Simulation summary

| Crystal | System | Functional | Remark | ΔE<sub>seg</sub> from a substitutional site in bulk RuAl (negative = attractive) [eV] |
|---|---|---|---|---|
| Mn substituting for Ru at the Σ5 (310)[001] symmetric tilt grain boundary in RuAl with the CsCl structure | one Ru atom replaced by solute per 0.84 nm² of GB, 3.2 Å from the boundary plane | r2SCAN | not checked against measurements | 0.17 |